Computed values

When ZrSi4C3Ge2 (R3m) is calculated with GGA-PBE, the mean density of states in a window of roughly ±0.2 eV centred on EF is 0.312 states/eV per atom.
When rhombohedral KInBrI (R3m, no. 160) (1.5 GPa) is calculated with GGA-PBE, the hole effective mass (harmonic mean over directions) is 0.982 m_e.
We ran GGA-PBEsol on cubic InB3P4 (P-43m, no. 215) (remark: doubtful) and found that its empirical Vickers hardness estimate is 10.76 GPa, its longitudinal sound velocity vl (polycrystalline) is 7.561 km/s, its transverse elastic wave velocity in the polycrystal is 4.300 km/s and its Debye temperature ΘD from the average sound velocity is 582.2 K.
When tetragonal MnCd3 (P4/mmm, no. 123) is calculated with GGA-PBEsol, the calculated VBM–CBM gap is 0.00 eV.
We ran GGA-PBEsol on MgZnSe2 (P4/mmm) and found that its elastic constant C44 is 39.12 GPa, its isotropic Poisson ratio (VRH) is 0.242, its longitudinal sound velocity vl (polycrystalline) is 5.024 km/s, its transverse elastic wave velocity in the polycrystal is 2.929 km/s and its Debye temperature ΘD from the average sound velocity is 357.3 K.
When orthorhombic Au4CuIn2Sn (Pmm2, no. 25) is calculated with PBE+D3(BJ), the mean density of states in a window of roughly ±0.2 eV centred on EF is 0.352 states/eV per atom.
When tetragonal tungsten disilicide (I4/mmm, no. 139) is calculated with r2SCAN meta-GGA (remark: doubtful: it includes the strain energy of another functional's geometry), the formation energy from the elements is -0.30 eV atom⁻¹. As measured, WSi2 (I4/mmm) has a formation enthalpy of -22.4 kcal/mol (298 K).
When orthorhombic Ti2TaRu3 (Cmmm, no. 65) is calculated with PET-OMAD-S (machine-learned potential) (remark: without LO-TO splitting), the highest phonon wavenumber at q = 0 (without LO–TO splitting) is 310 1/cm.
When rhombohedral Ga4C (R-3m, no. 166) (biaxially strained by +0.5% in the (0001) plane) is calculated with r2SCAN meta-GGA, the mean density of states in a window of roughly ±0.4 eV centred on EF is 0.212 states/eV per atom, the elastic strain energy is 0.379 meV per atom and the mean in-plane stress (negative in compression) is 0.637 GPa.
We ran r2SCAN+rVV10 on tetragonal ordered ZrGe0.5Si0.5O4 (I-4, no. 82) and found that its calculated VBM–CBM gap is 4.66 eV.
When monoclinic Co2PtRuSi4 (Pm, no. 6) is calculated with SCAN, the mean density of states in a window of roughly ±0.2 eV centred on EF is 0.346 states/eV per atom.
We ran GGA-PBEsol on tetragonal ordered Ga0.8Al0.2As (I-4, no. 82) (biaxially strained by -0.8% in the (001) plane) and found that its volume is 22.8 Å³/atom.
When orthorhombic WMo6 (Fmmm, no. 69) (biaxially strained by -3% in the (010) plane) is calculated with LAK, the mean density of states in a window of roughly ±0.2 eV centred on EF is 0.509 states/eV per atom, the elastic strain energy is 45.88 meV per atom and the mean in-plane stress (negative in compression) is -15.73 GPa.
When cubic ordered Ba0.5Sr0.5TiO3 (Fm-3m, no. 225) is calculated with MACE-MPA-0 (machine-learned potential), the longitudinal sound velocity vl (polycrystalline) is 7.630 km/s, the transverse elastic wave velocity in the polycrystal is 4.439 km/s and the Debye temperature ΘD from the average sound velocity is 628.5 K.
When cubic Co2AgSn (Fm-3m, no. 225) is calculated with LAK (remark: not the ground state; doubtful: the cell isn't fully relaxed), the calculated VBM–CBM gap is 0.00 eV.
We ran RPBE+D3 on perovskite cesium cadmium fluoride and found that its average electron effective mass is 0.42 m_e.
When orthorhombic V3B4 (Immm, no. 71) (biaxially strained by +0.8% in the (001) plane) is calculated with MACE-MPA-0 (machine-learned potential), the elastic strain energy is 2.542 meV per atom and the mean in-plane stress (negative in compression) is 5.795 GPa.
When orthorhombic ordered NaTa0.5Nb0.5O3 (Amm2, no. 38) (uniaxial strain ∥ [010]: +2.4%) is calculated with GGA-PBE, the elastic strain energy is 4.219 meV per atom and the uniaxial stress σ (positive in tension) is 4.462 GPa.
When AgY2Ge2 (P4/mbm) (+1% biaxial strain in the (100) plane) is calculated with GGA-PBE, the volume is 22.1 Å³/atom.
We ran optB88-vdW on 1T-titanium diselenide (P-3m1, no. 164) (3 GPa) and found that its mean density of states in a window of roughly ±0.2 eV centred on EF is 0.324 states/eV per atom and its average electron speed at the Fermi level is 3.707 10⁵ m/s.
We ran GGA-PBE on tetragonal ordered Mg0.6Zn0.4O (I4/mmm, no. 139) (10 GPa) and found that its volumetric strain is -5.480 %.
We ran GGA-PBE on a sheet of Zr2SSe3 and found that its formation energy from the elements is -1.41 eV atom⁻¹.
When rhombohedral CoHfO3 (R-3, no. 148) is calculated with HSE06 hybrid DFT, the calculated VBM–CBM gap is 4.17 eV.
When monoclinic Y2GeSiO7 (Cm, no. 8) (biaxially strained by -0.5% in the (010) plane) is calculated with r2SCAN meta-GGA, the average electron effective mass is 0.49 m_e.